Calculated properties

crystal  system  method  remark  final-state energy on the reaction path, measured from the unreacted neutral site and isolated H2 [eV]
O-vacancy defect close to the Al2O3 (amorphous)/ZnO(11-20) heterointerface  1.7 Å into the amorphous Al2O3 from interface 1, total charge 0, reaction: the O vacancy + H2 → 2 H on its cations  HISS  one path at one site in one model; the products have a lower arrangement; not checked against measurements  -0.25
an O vacancy near the interface of amorphous HfO2 on amorphous SiO2 (model 2)  0.3 Å into the amorphous HfO2 from interface 1, total charge 0, reaction: the O vacancy + H2 → 2 H on its cations  r2SCAN  one path at one site in one model; the H2 is bound to the site; may include a change elsewhere in the stack; not checked against measurements  -0.44